Calculated properties

beta-Ga₂O₃, substitutional W on the Ga site, charge +1, spin 1, on the Ga site with 6 O at a mean 2.00 Å, about C1 symmetry
functional: HSE06 hybrid DFT
net spin on all the Ga atoms: 0.07 electrons
net spin on all the O atoms: 0.41 electrons
net spin on all the W atoms: 1.52 electrons